Calculated properties

crystal, system, functional, remark, result
amorphous Ga-Zn oxide (Ga:Zn = 1:1), metal with a share of the trapped electrons at an O vacancy (charge 0), r2SCAN ΔSCF, not checked against measurements; a learned potential made the glass; some sites include a lasting rearrangement of the glass, "XPS binding-energy shift of Zn 2p from the zinc average in the defect-free film (highest value among 21 sites where the probed atom is Zn) 0.78 eV; intersite spread in the chemical shift of the Zn 2p photoelectron binding energy (1σ, restricted to the 21 sites where that atom is Zn) 0.29 eV; average Zn 2p binding energy shift of the 5 Zn atoms coordinated by 2 O, with respect to the Zn average in the defect-free film 0.38 eV; average Zn 2p binding energy shift of the 16 Zn atoms coordinated by 3 O, with respect to the Zn average in the defect-free film 0.09 eV"
amorphous Ga-Zn-O with Ga:Zn = 1:5, "Zn atom (with a share of the trapped electrons; neighbours O at 2.02, 2.03 and 2.11 Å; nearest metal Zn at 2.51 Å; 1.54 Å from the defect) at an O vacancy (charge 0; the missing O was bonded to 1 Ga and 3 Zn; nearest metals Zn at 1.5 Å, Zn at 1.6 Å, Zn at 1.6 Å, Ga at 2.6 Å and Zn at 3.2 Å)", r2SCAN ΔSCF, not checked against measurements; a learned potential made the glass, Zn 2p core-level shift (CLS) from the mean Zn binding energy in the pristine film 0.00 eV
amorphous Ga-Zn-O with Ga:Zn = 1:2, "Zn atom (with a share of the trapped electrons; neighbours O at 2.02, 2.03 and 2.16 Å; nearest metal Zn at 2.34 Å; 2.7 Å from the defect) at interstitial H (charge -1; as a hydroxyl; nearest metals Zn at 2.4 Å, Zn at 2.4 Å, Zn at 2.4 Å, Zn at 2.7 Å and Ga at 2.9 Å)", r2SCAN ΔSCF, "not checked against measurements; a learned potential made the glass; it may ionize in a larger cell; metals trap two of the electrons, and in HSE06 such forms are almost never as stable as charge +1; includes a lasting rearrangement of the glass; without the cell's charged background, about 0.2 eV higher per unit of positive charge", Zn 2p core-level shift (CLS) from the mean Zn binding energy in the pristine film -0.32 eV
amorphous Al2O3 on amorphous InGaZn4O7, Zn atom (bonded to 4 O at 1.91 to 2.15 Å; 2.1 Å from the defect's centre; 0.1 Å into the amorphous Al2O3 from the interface) at an O vacancy (charge +2; 1.0 Å into the amorphous InGaZn4O7 from the interface) in a stack, r2SCAN ΔSCF on HSE06 geometries, atoms' shifts narrowly missed their lab check; one small model of the interface; includes a wider rearrangement of the stack, ΔE_B(Zn 2p) relative to the same atom in the defect-free system 0.99 eV
amorphous In-Zn oxide (In:Zn = 2:1), "Zn atom (neighbours O at 1.95, 1.97, 2.01 and 2.14 Å; nearest metal In at 3.12 Å), defect-free, quenched sample 7", HSE06 ΔSCF on r2SCAN geometries, not checked against measurements; a learned potential made the glass, Zn 2p core-level shift (CLS) from the mean Zn binding energy in the pristine film 0.12 eV
amorphous InGaZnO4 (a-InGaZnO4), "Zn atom (neighbours O at 1.94, 2.00 and 2.00 Å; H at 1.61 Å; nearest metal Ga at 2.81 Å; 1.61 Å from the defect) at an O vacancy with one H 2.2 Å away (charge -1; as H on metal; the missing O was bonded to 1 In, 1 Ga and 1 Zn; the metals nearest to the vacant site are In at 1.6 Å, Ga at 1.7 Å, Zn at 2.5 Å, Zn at 2.7 Å and Ga at 3.7 Å)", r2SCAN ΔSCF, "not checked against measurements; a learned potential made the glass; metals trap two of the electrons, and in HSE06 such forms are almost never as stable as charge +1; without the cell's charged background, about 0.2 eV higher per unit of positive charge", Zn 2p core-level shift (CLS) from the mean Zn binding energy in the pristine film 0.26 eV